Crystal; Symmetry; Method; Formation energy per atom [eV/atom]
VZrHf2N4; #47; PBEsol; -1.67
PtHgCl6; #12; vdW-DF; -0.75